Simulation summary

Formula; Symmetry; Theory; V/N [Å³ per atom]
monoclinic Au2RbCsTe2Se4; No. 5; PET-OMat-S+D3(BJ) (machine-learned potential); 31.4
tetragonal Zn2Ni2La4BC; No. 139; optB86b-vdW; 21.4
orthorhombic TeSeO6; No. 34; MACE-MPA-0 (machine-learned potential); 12.5
cubic IrCsRb2O6; No. 225; HSE06; 20.7